Calculated properties

According to DFT-r2SCAN, a neutral vacancy on the zinc sublattice (V_Zn) in rock salt ZnO (Fm-3m) (54-atom cell) (remark: doubtful) has a net magnetic moment of the simulation cell (spin only) of 2 μB.

According to DFT-PBE, a neutral vacancy on the germanium sublattice (V_Ge) (site 3 of 3) in ordered Ge1.5SnSi0.5N4 (Pm) (28-atom cell) has a net magnetic moment of the simulation cell (spin only) of 4 μB and a largest atomic spin magnetic moment of 0.847 μB.

According to DFT-PBEsol, a neutral aluminum-on-cobalt antisite (Al_Co) in AlCo (C2/m) (36-atom cell) (remark: doubtful) has a net magnetic moment of the simulation cell (spin only) of 3.467 μB.

At the WC level, a nitrogen dopant on an oxygen site (N_O) in rosiaite-type CaSb2O6 (16.7% N) shows a net magnetic moment of the simulation cell (spin only) of 1 μB and a largest atomic spin magnetic moment of 0.305 μB.

According to DFT-PBE, Hf substituting for La in Ba2LaRuO6 (R-3) (1 in 4) (remark: doubtful) has a net magnetic moment of the simulation cell (spin only) of 11 μB and a largest atomic spin magnetic moment of 1.984 μB.

At the DFT (LDA) level, a cadmium dopant on an indium site (Cd_In) (site 2 of 2) in bixbyite In2O3 (1 in 16) shows a net magnetic moment of the simulation cell (spin only) of 1 μB and a largest atomic spin magnetic moment of 0.117 μB.

According to DFT-PBE, a lead dopant on a bismuth site (Pb_Bi) (site 2 of 2) in TiBi2NiS6 (R3) (1 in 8) (remark: not the ground state) has a net magnetic moment of the simulation cell (spin only) of 7 μB and a largest atomic spin magnetic moment of 1.053 μB.

At the DFT-PBE level, a neutral vacancy on the scandium sublattice (V_Sc) in InScO3 (R32) (40-atom cell) shows a net magnetic moment of the simulation cell (spin only) of 3 μB and a largest atomic spin magnetic moment of 0.430 μB.

At the DFT-PBE level, a gallium dopant on a lead site (Ga_Pb) in ordered PbHf0.5Ti0.5O3 (P4mm) (1 in 6) shows a net magnetic moment of the simulation cell (spin only) of 1 μB.

According to DFT-HSE06, an iron dopant on a chromium site (Fe_Cr) in a sheet of GeCrTe3 (1 in 6) has a net magnetic moment of the simulation cell (spin only) of 16 μB and a largest atomic spin magnetic moment of 3.336 μB.

At the rSCAN level, a carbon dopant on a nitrogen site (C_N) (site 2 of 2) in Al5ScN6 (C2/m) (1 in 18) (remark: doubtful: the moment doesn't fit the electron count, so bands are partly filled on this k-mesh) shows a net magnetic moment of the simulation cell (spin only) of 0.870 μB and a largest atomic spin magnetic moment of 0.231 μB.

According to DFT-PBEsol, Zn substituting for B in RbMgBO3 (P63/mmc) (1 in 6) (remark: doubtful: the moment doesn't fit the electron count, so bands are partly filled on this k-mesh) has a net magnetic moment of the simulation cell (spin only) of 0.876 μB and a largest atomic spin magnetic moment of 0.135 μB.